Computed values

Task: estimate the r2SCAN+rVV10 result for the etch step (*Si)Si(OH)3 + HCl(g) → *SiH + SiCl(OH)3(g) (HCl breaking the last Si-Si back bond) on Si(111) surface with each topmost Si atom bonded to one H atom (1.15 nm² supercell).
Answer: new Si-H bond length in the product 1.50 angstrom

Task: estimate the RPBE//r2SCAN+rVV10 result for the etch step (*N)2(*NH)SiF + CH2F2(g) → (*N)2SiF2 + *NH(CH2F) (CH2F2 breaking the Si-N back bond (to *NH)) on (0001) surface of β-Si3N4 with 6.0 NH2 nm⁻² and 6.0 NH nm⁻² (surface unit cell of 1.50 nm²) (remark: not checked against measurements; other bonds change too).
Answer: ΔE_rxn (separated reactants → product) 2.91 eV and ΔE_rxn (separated reactants → product, most favourable site found) 2.97 eV

Task: estimate the ωB97M-V/SMD//B3LYP-D4 result for the aqueous cleavage of the Ga-O bond of Ga(OH)2(H2O)-OZn(OH)(H2O)2 (a cluster model of an oxide of In, Ga, Zn or Sn, such as IGZO or ITO) by OH⁻ (hydrolytic pathway, 1 M etchant, 3 added explicit waters) (remark: this method missed its lab check; the metal has fewer neighbors than in many solids, so may react far more easily than its film; the metal may hold too few waters; ωB97M-V's barriers on metals are below measured ones; forms with a further bridge, which can be much lower, were left out).
Answer: ΔG‡ at 25 °C (maximum rise in G from the reactants or any prior minimum) 37.2 kJ/mol and log₁₀(k_TST/s⁻¹) per bond (25 °C, [etchant] = 1 M) 6.3

Q: What does HSE06 on r2SCAN+rVV10 geometries give for a free-standing (001) film of 6 cation layers cut from monoclinic (P21/c) HfO2 (with 1 × (O replaced by NH) on each face per 26 Å² cell) (remark: not checked against measurements)?
A: The E_surf (mean of both faces, relative to the crystal and free NH3 and H2O at 0 K) is 2.2 J m⁻², the formation energy relative to bulk monoclinic P21/c and gas-phase NH3 and H2O at 0 K is 609.5 meV per cation and the energy of reaction of the bare film with NH3 to release H2O, per O replaced by NH (exothermic if negative) is 1.004 eV.

Task: estimate the PBE0-D3(BJ)/SMD//B3LYP-D4 result for water attack facilitated by HF(aq) on the SiN_x model cluster Si(NH2)3-N(SiH3)2 with rupture of the Si–N bond (1 M etchant, 3 more waters treated explicitly, associative channel) (remark: this method missed its lab check).
Answer: G(Int6, adduct) − G(separated reactants) at 25 °C -6.3 kJ/mol, Gibbs energy of the seventh transition state relative to the separated reactants (Si-N breaks, 25 °C) 1.9 kJ/mol and free energy of the product complex with respect to the isolated reactants at 25 °C -76.6 kJ/mol

Q: What does r2SCAN meta-GGA give for an O atom (bonded to 3 Ga; 3.12 Å from the defect) at an O vacancy holding one H (charge -1; as H on metal; the missing O was bonded to 3 Ga; nearest metals Ga at 1.4 Å, Zn at 2.0 Å, Ga at 2.3 Å, Zn at 3.0 Å and Ga at 3.2 Å) in a-In–Ga–Zn–O with cation ratio In:Ga:Zn = 1:2:1 (remark: not checked against measurements; a learned potential made the glass; metals trap two of the electrons, and in HSE06 such forms are almost never as stable as charge +1; without the cell's charged background, about 0.2 eV higher per unit of positive charge; with the core hole its sign may differ)?
A: The O 1s binding energy shift without final-state effects, relative to the O average in the defect-free film is 0.09 eV and the O 1s binding energy shift without final-state effects, relative to the same atom in the absence of the defect is 0.22 eV.

Q: What does rev-vdW-DF2//r2SCAN+rVV10 give for adsorbed BH3 on alpha-quartz SiO2(0001), 9.7 geminal SiOH/nm² (coverage 0.70 × 10¹⁴ cm⁻², molecular state) (remark: the same calculation in r2SCAN+rVV10 missed its lab check)?
A: The adsorption energy per half B2H6 molecule consumed, free B2H6 as reference is 0.13 eV.

Q: What does PBEsol on r2SCAN geometries give for substitutional Ru on the Al sublattice at an anti-phase boundary on (112) in ruthenium aluminide (Pm-3m) (displacement vector 1/2[11-1], after lateral displacement from the ideal structure) (remark: not checked against measurements; the guest's magnetic state differs between sites; may be too low, as whole planes slid)?
A: The segregation energy at the site closest to the fault plane (negative = bound) is -1.176 eV.

Task: estimate the PBEsol ΔSCF on r2SCAN+rVV10 geometries result for an N atom (bonded to 2 C and Zr, and to Rh of the surface; one of 3 alike) of intact adsorbed ZrCp(NMe2)3 on clean Rh(111) (adsorbate coverage of 1.01 per nm²) (remark: its lab check passed, but had no case like this).
Answer: nitrogen 1s electron binding energy below the Fermi level after calibration against a single experimental peak 398.86 eV

Task: estimate the RPBE + transition-state theory with r2SCAN vibrations result for a Pt-site vacancy (V_Pt) in platinum dialuminide (Fm-3m) (remark: the same calculation in r2SCAN missed its lab check on diffusion in compounds; a lower path may exist).
Answer: log10 of the defect diffusion coefficient in cm²/s at 300 °C -24.0

Task: estimate the r2SCAN ΔSCF on r2SCAN+rVV10 geometries result for an As atom (in AsH; bonded to H, and to 2 Ni and 2 Al of the surface) of reacted AsH3 (split into AsH (on Al and Ni) and 2 × H (on Ni)) on bare, unpassivated (110) NiAl (adsorbate coverage of 1.08 per nm²) (remark: not checked against measurements; other products may be lower).
Answer: E_B(As 3d5/2) + Φ(adsorbate-free surface) − E_B(As 3d5/2 of As bonded to 3 H in gas-phase AsH3) -3.17 eV, initial-state (IS) shift of the As 3d5/2 core-electron binding energy from that of As attached to 3 H in gaseous AsH3, corrected by adding the adsorbate-free surface's work function 0.87 eV and screening contribution to the As 3d5/2 binding energy shift with respect to As bound to 3 H in gaseous AsH3, with the work function of the adsorbate-free surface added -4.04 eV

Q: What does DLPNO-CCSD(T)/CBS//B3LYP-D4 plus ωB97M-V/SMD solvation with no outer waters give for the conversion of [WO2F3(OH)]²⁻ and HF to [WO2F4]²⁻ and H2O in the aqueous phase (remark: not checked against measurements, and ωB97M-V/SMD's mean absolute error on binding constants is 8.1 log units)?
A: The logarithm of the equilibrium constant (log_10 K) at 25 °C is 7.7.

Task: estimate the LAK on r2SCAN geometries result for germanium (space group Fd-3m) substitutionally doped with antimony to 3.4×10²⁰ atoms/cm³ (0.781 atomic percent) (periodic dopants in the neutral charge state, undoped r2SCAN lattice vectors, spin-orbit effects omitted, bottom of the conduction band taken at L) (remark: the same calculation in HSE06 missed its lab check; the sampled k-points may miss some valleys).
Answer: Fermi energy referenced to the VBM 1.016 eV, upward shift of the absorption onset energy 0.251 eV, electron Drude effective mass 0.159 m0 and bare plasma energy 1.72 eV

Q: What does RPBE//r2SCAN+rVV10 give for I-covered Cu(100) at a coverage of 7.9 I atoms/nm², starting from the clean surface (surface unit cell of 1.01 nm²) (remark: a rebuilt layer, which a real surface needn't reach; r2SCAN+rVV10 missed its lab check on level shifts)?
A: The vacuum level relative to the Fermi level is 4.79 eV and the Φ(modified) − Φ(unmodified) is 0.45 eV.

Q: What does PBEsol on HSE06 geometries give for an O vacancy (charge 0; at the Si0.75Ge0.25/SiO2 interface at the channel's upper face; nearest its centre are Si at 1.3 Å, Si at 1.3 Å and O at 2.2 Å) in a stack of HfO2/SiO2 on (001) Si0.75Ge0.25 coherently strained to silicon (remark: atoms' shifts narrowly missed their lab check; one small model of the interface; the alloy is an ordered stand-in)?
A: The defect-induced initial-state ΔE_B(Si 2p) for one atom at a distance of 3.5 Å from the defect center is 0.03 eV, the defect-induced initial-state ΔE_B(Si 2p) for one atom at a distance of 3.6 Å from the defect center is 0.08 eV, the defect-induced initial-state ΔE_B(Ge 2p) for one atom at a distance of 3.7 Å from the defect center is -0.03 eV, the defect-induced initial-state ΔE_B(Ge 2p) for one atom at a distance of 3.8 Å from the defect center is -0.01 eV, the initial-state contribution to the defect-induced O 1s binding-energy shift ΔE_B, averaged over 2 atoms at a distance of 3.8 Å from the defect center is 0.01 eV and the initial-state contribution to the defect-induced O 1s binding-energy shift ΔE_B, averaged over 2 atoms at a distance of 3.9 Å from the defect center is -0.04 eV.

Task: estimate the transition-state theory on optB88-vdW//r2SCAN+rVV10 result for HfCl4 adsorbed on a full inhibitor layer of butanethiol (bound by BuSH → C4H9S* + ½ H2; 5.4 per nm²), less one molecule per cell, on clean Pt(111) (1.67 nm² surface unit cell) (remark: not checked against measurements; with estimated vibrations).
Answer: log10(k_des/s⁻¹) for molecular desorption at 150 °C 11.3, log10(k_des/s⁻¹) for molecular desorption at 250 °C 12.3 and log10(k_des/s⁻¹) for molecular desorption at 350 °C 13.0